First-principles data

Task: estimate the r2SCAN on r2SCAN+rVV10 geometries result for a surface Hf atom (bonded to 6 O, and to O of the adsorbate; 1.8 Å below the adsorbate-free surface's top heavy atom; one of 2 alike) beside reacted hexafluoroacetylacetone (enol) (split into C5HF6O2 (on Hf) and H (on O)) on hydroxylated monoclinic HfO2(-111), with 2.3 terminal OH and 2.3 bridging OH per nm² (coverage 0.76 per nm²) (remark: other products may be lower).
Answer: Bader charge of Hf (ground state) 2.69 e, Bader charge of Hf (with the core hole, counting its charge) 2.84 e and range of the initial-state Hf 4f7/2 shifts over the like atoms (highest less lowest) 0.06 eV